Calculations on SrI2 (R-3m, no. 166) with HSE06 (remark: doubtful: it includes the strain energy of another functional's geometry) yield a formation energy of -2.0 eV/atom. Measurements on SrI2 (Pbca) find a formation enthalpy of -135.5 kcal/mol (298 K).

Calculations on WHf2S5Te (P3m1, no. 156) with rVV10 yield a formation energy of -1.0 eV/atom.

Calculations on Sc6AlN7 (R-3) with r²SCAN yield a formation energy of -2.0 eV/atom.

With PBEsol+D3(BJ), we obtain for MgCdSn2Bi4 (I-4, no. 82) a formation energy of 0.1 eV/atom.